Simulation summary

Q: What does r2SCAN give for Li7TaO6 (space group R3) (+4.5% uniaxial strain along [0001])?
A: The calculated direct gap E_g,dir is 5.266 eV.